First-principles data

At the PBEsol level, La3NiAl5 intermetallic (P-62m, hexagonal) (remark: without LO-TO splitting) shows a highest zone-center phonon of 285 cm-1.
At the r²SCAN level, MgZnHgO3 (P2/m) (+1% uniaxial strain along [001]) shows a volume of 11.9 Å³/atom.
According to BEEF-vdW, TiNbMoPt intermetallic (F-43m, cubic) has a lowest optical phonon at the zone centre (negative if imaginary) of 142.6 cm⁻¹.
At the LDA level, Zr6PdSb (Pm-3) (on the lattice of Ti6PdSb) (remark: doubtful) shows a density of states within about 0.2 eV of the Fermi level of 0.540 states/eV per atom.